First-principles data

compound	symmetry	functional	result
GaIrLi2	F-43m, #216	the bands' velocities (r2SCAN, with PBEsol's spin-orbit correction)	plasma energy in r2SCAN 6.27 eV
HfSc5N5	C2/m, #12	r2SCAN	plasma energy in r2SCAN 3.82 eV; resistivity at 300 K of a square wire 8 nm wide in r2SCAN 34.3 μΩ cm; phonon-limited resistivity at 77 K by Ziman's formula in r2SCAN 0.89 μΩ cm; Drude lifetime of the electrons at 300 K in r2SCAN 16.8 fs; rise of the phonon-limited resistivity with temperature at 300 K in r2SCAN 0.499 % per K; ratio of the highest to the lowest resistivity by direction in r2SCAN 1.27